Simulation summary

hydroxylated (1̄11) face of monoclinic-phase HfO₂ bearing 2.3 terminal and 2.3 bridging OH groups per square nanometer, surface Hf atom (bonded to 6 O, and to N of the adsorbate; 1.8 Å below the adsorbate-free surface's top heavy atom; one of 2 alike) beside the adsorbed product of the step O-Hf(C5H5)(NMe2)2* + O → O-Hf(C5H5)(NMe2)(NMeCH2)* + OH (earlier: HfCp(NMe2)3 binds at O-H and loses NMe2 as HNMe2), coverage 0.76 per nm² by HSE06 ΔSCF on r²SCAN+rVV10 geometries (remark: its lab check passed, but had no case like this; the product may have lower forms; less sure for a transition metal in a compound) => core-level Hf 4f7/2 binding-energy shift (relative to the substrate's own line) -0.03 eV